First-principles data

At the DFT (r2SCAN) level, Ba4Hg3In (I4/mmm) shows an interband contribution to ε2 at 3 eV of 3.1 and an interband contribution to ε2 at 5 eV of 4.0. According to DFT (r2SCAN), Mg6Cu7 (R-3m) has an interband contribution to ε2 at 0.5 eV of 118, an interband contribution to ε2 at 0.75 eV of 48, an interband contribution to ε2 at 1 eV of 37, an interband contribution to ε2 at 1.25 eV of 29, an interband contribution to ε2 at 1.5 eV of 24 and an interband contribution to ε2 at 2 eV of 13. At the DFT (r2SCAN) level, SrNiRhCu (R3m) shows an interband contribution to ε2 at 3 eV of 10 and an interband contribution to ε2 at 5 eV of 4.2. According to DFT (r2SCAN), Sr2Rh4PtSn3 (P-4m2) has an interband contribution to ε2 at 0.5 eV of 65, an interband contribution to ε2 at 0.75 eV of 51, an interband contribution to ε2 at 1 eV of 40, an interband contribution to ε2 at 1.25 eV of 26, an interband contribution to ε2 at 1.5 eV of 23 and an interband contribution to ε2 at 2 eV of 15. According to DFT (r2SCAN), Hf10AuSn7 (P-31m) has an interband contribution to ε2 at 3 eV of 15 and an interband contribution to ε2 at 5 eV of 13. According to DFT (r2SCAN), W4Mn3 (P6/mmm) has an interband contribution to ε2 at 0.5 eV of 103, an interband contribution to ε2 at 0.75 eV of 71, an interband contribution to ε2 at 1 eV of 63, an interband contribution to ε2 at 1.25 eV of 54, an interband contribution to ε2 at 1.5 eV of 39 and an interband contribution to ε2 at 2 eV of 29. At the DFT (r2SCAN) level, AgAu2Zn (Immm) shows an interband contribution to ε2 at 3 eV of 7.0 and an interband contribution to ε2 at 5 eV of 4.2. According to DFT (r2SCAN), Ca2Ag (Pnma) has an interband contribution to ε2 at 0.5 eV of 93, an interband contribution to ε2 at 0.75 eV of 39, an interband contribution to ε2 at 1 eV of 23, an interband contribution to ε2 at 1.25 eV of 14, an interband contribution to ε2 at 1.5 eV of 8.8 and an interband contribution to ε2 at 2 eV of 4.8. According to DFT (r2SCAN), Zr6In2H (Fm-3m) has an interband contribution to ε2 at 3 eV of 16 and an interband contribution to ε2 at 5 eV of 5.3. At the DFT (r2SCAN) level, Sc2HfRu2 (Cmmm) shows an interband contribution to ε2 at 3 eV of 14 and an interband contribution to ε2 at 5 eV of 11. According to DFT (r2SCAN), NbPtAu (Cmcm) has an interband contribution to ε2 at 3 eV of 19 and an interband contribution to ε2 at 5 eV of 13. According to DFT (r2SCAN), RhPd (R-3m) has an interband contribution to ε2 at 0.5 eV of 207, an interband contribution to ε2 at 0.75 eV of 133, an interband contribution to ε2 at 1 eV of 65, an interband contribution to ε2 at 1.25 eV of 43, an interband contribution to ε2 at 1.5 eV of 36 and an interband contribution to ε2 at 2 eV of 24. At the DFT (r2SCAN) level, LaNiCu2 (P-1) shows an interband contribution to ε2 at 0.5 eV of 73, an interband contribution to ε2 at 0.75 eV of 44, an interband contribution to ε2 at 1 eV of 35, an interband contribution to ε2 at 1.25 eV of 26, an interband contribution to ε2 at 1.5 eV of 20 and an interband contribution to ε2 at 2 eV of 20. At the DFT (r2SCAN) level, Cu2Au3Ga2 (C2/m) shows an interband contribution to ε2 at 0.5 eV of 85, an interband contribution to ε2 at 0.75 eV of 61, an interband contribution to ε2 at 1 eV of 49, an interband contribution to ε2 at 1.25 eV of 36, an interband contribution to ε2 at 1.5 eV of 26 and an interband contribution to ε2 at 2 eV of 15. At the DFT (r2SCAN) level, Sc4As3S (Cmmm) shows an interband contribution to ε2 at 3 eV of 10 and an interband contribution to ε2 at 5 eV of 9.0. According to DFT (r2SCAN), Ti2PdPtZn4 (P-4m2) has an interband contribution to ε2 at 0.5 eV of 1.5, an interband contribution to ε2 at 0.75 eV of 3.0, an interband contribution to ε2 at 1 eV of 49, an interband contribution to ε2 at 1.25 eV of 50, an interband contribution to ε2 at 1.5 eV of 35 and an interband contribution to ε2 at 2 eV of 18. At the DFT (r2SCAN) level, TaWB2 (Amm2) shows an interband contribution to ε2 at 0.5 eV of 37, an interband contribution to ε2 at 0.75 eV of 39, an interband contribution to ε2 at 1 eV of 37, an interband contribution to ε2 at 1.25 eV of 26, an interband contribution to ε2 at 1.5 eV of 24 and an interband contribution to ε2 at 2 eV of 16. At the DFT (r2SCAN) level, L12 Pt3Pb (Pm-3m) shows an interband contribution to ε2 at 3 eV of 23 and an interband contribution to ε2 at 5 eV of 8.5. According to DFT (r2SCAN), Ti4AlC2Se (P-6m2) has an interband contribution to ε2 at 3 eV of 12 and an interband contribution to ε2 at 5 eV of 12. At the DFT (r2SCAN) level, Ir2ZnIn (Fm-3m) shows an interband contribution to ε2 at 0.5 eV of 20, an interband contribution to ε2 at 0.75 eV of 14, an interband contribution to ε2 at 1 eV of 11, an interband contribution to ε2 at 1.25 eV of 11, an interband contribution to ε2 at 1.5 eV of 14 and an interband contribution to ε2 at 2 eV of 15. At the DFT (r2SCAN) level, Ti3Ni4Ga (P4/mmm) shows an interband contribution to ε2 at 0.5 eV of 82, an interband contribution to ε2 at 0.75 eV of 40, an interband contribution to ε2 at 1 eV of 27, an interband contribution to ε2 at 1.25 eV of 15, an interband contribution to ε2 at 1.5 eV of 12 and an interband contribution to ε2 at 2 eV of 15. At the DFT (r2SCAN) level, MnNi2Zn (Fm-3m) shows an interband contribution to ε2 at 3 eV of 10 and an interband contribution to ε2 at 5 eV of 5.9. According to DFT (r2SCAN), YAuGa3 (I4mm) has an interband contribution to ε2 at 0.5 eV of 8.8, an interband contribution to ε2 at 0.75 eV of 36, an interband contribution to ε2 at 1 eV of 52, an interband contribution to ε2 at 1.25 eV of 27, an interband contribution to ε2 at 1.5 eV of 38 and an interband contribution to ε2 at 2 eV of 32. According to DFT (r2SCAN), ScTiAg4Al2 (P4/mmm) has an interband contribution to ε2 at 0.5 eV of 31, an interband contribution to ε2 at 0.75 eV of 21, an interband contribution to ε2 at 1 eV of 22, an interband contribution to ε2 at 1.25 eV of 26, an interband contribution to ε2 at 1.5 eV of 18 and an interband contribution to ε2 at 2 eV of 12.